PBEsol predicts that trigonal AlAs₆Ga₄In (P3m1, #156) (uniaxial [0001] strain of -0.5%) (remark: doubtful: the gap is so narrow that the bands may be inverted) has a hole mass (harmonic mean over directions) of 0.087 m_e.

r2SCAN predicts that orthorhombic BaO₆SrZr₂ (Amm2, #38) ((001) plane strained biaxially by +3.6%, remaining dimensions unchanged) (remark: doubtful) has a hole mass (harmonic mean over directions) of 1.546 m_e.

PW91 gives Na3CuBr4 (P-43m) (remark: doubtful) a hole mass (harmonic mean over directions) of 4.591 m_e.

r²SCAN+D3(BJ)-ATM predicts that orthorhombic CaO₆SrTi₂ (Amm2, #38) ((001) plane strained biaxially by -3%, remaining dimensions unchanged) has a hole mass (harmonic mean over directions) of 1.164 m_e, an energy relative to the unstrained cell of 31.88 meV/atom and a mean in-plane stress, positive in tension of -15.71 GPa.